Sr2HfO4 [P42/ncm] | r2SCAN | highest polar longitudinal frequency 694 cm-1
ordered InSe0.25S0.75 [Pmn2_1, no. 31] | r2SCAN and r2SCAN+rVV10 | highest polar longitudinal frequency 338 cm-1